Computed values

- InGaBSb3 in Cm: r2SCAN theoretical band gap 0.00 eV